formula  symmetry  measured  method  remark  formation enthalpy [eV/atom]
trigonal Sn₄S₆TeSe  P3m1  -  rVV10  -  -0.40
trigonal TaMoSe₃Te  P3m1  -  vdW-DF2  -  -0.52
rhombohedral NaZnSH  R3̄m  -  PET-OMat-S+D3(BJ) (machine-learned potential)  -  -0.70
Sn5Ge2Pb3  Imm2  -  PBEsol  -  0.16
orthorhombic La₂WN₄  Fddd  -  PBEsol  -  -1.26
trigonal Rh₂In₃  P3̄m1  -  MACE-MPA-0 (machine-learned potential)  -  -0.39
monoclinic K₃Sc₃Te₅Se  Cm  -  HSE06  -  -1.52
hexagonal MgGa₅  P6̄2m  -  HSE06  -  0.02
triclinic RbB₃S₅  P1  -  AM05  -  -0.75
hexagonal LaYO₃  P6̄m2  -  r2SCAN  -  -3.57
orthorhombic Ta₂ZrMoP₄  Pmm2  -  SCAN  doubtful: it includes the strain energy of another functional's geometry  -0.96
monoclinic Na₂LiS₃  Cm  -  PBEsol  -  -0.85
cubic Sr₃PBr₃  Pm3̄m  -  PET-OMAD-S+D3(BJ) (machine-learned potential)  -  -2.02
orthorhombic Hf₂Zn₂Sn  Cmmm  -  HSE06  -  -0.28
monoclinic Hf₂Zr₂Se₇Te  Pm  -  r2SCAN+D3(BJ)  -  -1.49
rhombohedral PbCdSTe  R3m  -  PBEsol  -  -0.36
SrAg2GaIn  Imm2  -  r2SCAN+D3(BJ)  -  -0.33
orthorhombic BaYAgSe₃  Cmcm  -  optB86b-vdW  doubtful: it includes the strain energy of another functional's geometry  -1.62
Mn3CoSn8  P422  -  MACE-MPA-0 (machine-learned potential)  -  -0.02
CuPO2  I-42d  -  PBEsol  -  -0.41
tetragonal NaHSe  I4mm  NaHSe (II, R-3m): formation enthalpy = -116.3 kJ/mol  LDA  -  -0.54
tetragonal V₂Fe₃Al  P4/mmm  -  WC  doubtful: it includes the strain energy of another functional's geometry  -0.30
trigonal NbW₂RuN₄  P3m1  -  r2SCAN  -  -0.36
Nb3VNi4  I4mm  -  LDA  doubtful: it includes the strain energy of another functional's geometry  -0.12